[RPBE//rev-vdW-DF2] reaction Ni(Me-amd)2(g) → Ni(s) + 7/2 C(s) + 2 N2(g) + 9/2 CH4(g), Me-amd: N,N'-dimethylacetamidinate (remark: this method missed its lab check, putting depositions too far uphill): electronic reaction energy = -4.39 eV, reaction free energy with each gas at 1 bar (200 °C) = -8.19 eV, reaction free energy with each gas at 1 bar (300 °C) = -8.88 eV, reaction free energy with each gas at 1 bar (400 °C) = -9.56 eV
[r²SCAN+rVV10] Sn_2 supported on the 0.5 ML (2×1) phase of O chemisorbed in the threefold hollows of Mo(110), lowest form found, unreacted with the surface (remark: this method missed its lab check): binding energy per atom against isolated adatoms (positive if bound) = 0.00 eV, energy to detach one atom as an isolated adatom = 0.00 eV, binding energy per atom against free atoms (positive if bound) = 3.58 eV
[PBEsol ΔSCF on r²SCAN+rVV10 geometries] clean Ir(111) surface, Hf atom (bonded to 4 N, and to 2 Ir of the surface) of intact adsorbed Hf(NEtMe)4, coverage 0.63 per nm² (remark: not checked against measurements; less sure for a transition metal in a compound): core-level Hf 4f7/2 binding-energy shift (relative to Hf bonded to 4 N in gaseous Hf(NEtMe)4, after adding the adsorbate-free surface's work function) = 0.75 eV
[HSE06 ΔSCF on r²SCAN+rVV10 geometries] amorphous SiO2 with 4.1 F per nm², C atom (bonded to H and 2 N; C-N 1.32 to 1.33 Å) of intact adsorbed 1,2,4-triazole, coverage 0.69 per nm² (remark: not checked against measurements; one small patch, and a learned potential made the glass; the surface is metastable, as it has a lower form): core-level C 1s binding-energy shift (relative to C bonded to H and 2 N in gaseous triazole, 1.32 and 1.34 Å from its heavy neighbours) = 0.96 eV
[HSE06] diamond (C), Al–vacancy pair (v_C–Al_C), charge -1, spin 1, about D3d symmetry, nucleus: C with 4 C at 1.51 to 1.55 Å, 1.51 Å from the atom with the most spin, mean of 12 alike: isotropic ¹³C hyperfine coupling a = -3.28 MHz, axial ¹³C hyperfine coupling b (A∥ = a + 2b) = 0.85 MHz, net spin on the atom (in its Voronoi cell) = 0.006 electrons, net s spin on the atom (in its PAW sphere) = -0.001 electrons, net p spin on the atom (in its PAW sphere) = 0.003 electrons
[r²SCAN] diffusion of the pair of substitutional Cl and a vacancy on Ni sites along the coincidence interface of NiAl(110) with Si-terminated 3C-SiC(111), matched at 10:14 surface cells, rotated by 10.9°, SiC strained by 1.4% and -0.6% (remark: this method missed its lab check; an idealized interface): segregation energy from the same defect in bulk NiAl (negative if bound) = -2.78 eV
[DD-PBE0] substitutional nitrogen impurity (N_O) in amorphous In-Ga-Zn-O of composition In:Ga:Zn = 3:1:2, at an O site originally bonded to Zn at 1.93 Å, In at 2.17 Å, Zn at 2.22 Å, In at 2.26 Å (remark: a learned potential made the glass; not checked against measurements, and a related check on crystals missed; a single hole may be bound too weakly; one site in one model; includes a lasting rearrangement of the glass): transition level below conduction band (+1/0) = 0.78 eV, transition level above valence band (+1/0) = 2.01 eV
[r²SCAN on HSE06 geometries] bixbyite In2O3 (Ia-3), Al on In's site next to Al on In's site, charge +1, spin 1/2, on the In site with 6 O at a mean 2.18 Å and the In site with 6 O at a mean 2.19 Å, about C1 symmetry, nucleus: Al with 6 O at 1.88 to 2.13 Å, part of the defect, 1.88 Å from the atom with the most spin: quadrupole coupling eQVzz/h of ²⁷Al = -6.33 MHz, net spin on the atom (in its Voronoi cell) = -0.010 electrons